Calculations on an O atom (bonded to 1 In and 2 Ga; 2.72 Å from the defect) at an O vacancy with one H 2.3 Å away (charge -1; as H on metal; the missing O was bonded to 1 In and 3 Ga; the metals nearest to the vacant site are Ga at 1.6 Å, Ga at 1.7 Å, Ga at 2.3 Å, In at 2.7 Å and Ga at 3.3 Å) in amorphous In-Ga mixed oxide with a molar In-to-Ga ratio of 1:2 with r²SCAN (remark: not checked against measurements; a learned potential made the glass; metals trap two of the electrons, and in HSE06 such forms are almost never as stable as charge +1; without the cell's charged background, about 0.2 eV higher per unit of positive charge; with the core hole its sign may differ) yield a ΔEB(O 1s, initial state) with respect to the pristine-film O average of 0.09 eV and a defect-induced initial-state shift in the O 1s binding energy of the same atom of 0.28 eV.
Calculations on the ligand transfer F* + BCl3 → Cl* + BFCl2, which hands Cl to a top Al atom (originally bonded to 2 O and 2 F) on fluorinated α-Al2O3(0001), with 10.2 F per nm² (1.37 nm² cell) with r²SCAN+rVV10 (remark: not checked against measurements; the starting site has a lower form) yield a ΔE_min of the bound states found relative to the separated reactants of -0.93 eV and an E(separated products) − E(most strongly bound state found) of 0.52 eV.
With rev-vdW-DF2, we obtain for an ordered monolayer of the carboxylic acid C7HF5O2 (R-COOH → RCOO* + ½ H2, R = pentafluorophenyl) on Pt(111) (clean surface) (surface density 3.75 molecules per nm², 2 in each cell) (remark: this kind of calculation missed its lab check; such tilts were far too large) an average tail tilt angle from the surface normal of 5 degrees.
With rev-vdW-DF2//r²SCAN+rVV10, we obtain for hexafluorobutadiene adsorbed on Si0.5Ge0.5(100), with OH on each dimer's Si and H on its Ge, on alternate sides of the row (coverage 0.82 per nm², reacted: 1 of its C on 1 Ge, 1 of its C on 1 Si, inserted into a surface bond, and in the surface 1 Ge-Si bond opened) (remark: not checked against measurements; one random arrangement of the alloy; other products may be lower) a reactive adsorption energy relative to the gas-phase molecule (negative = exothermic) of -1.13 eV.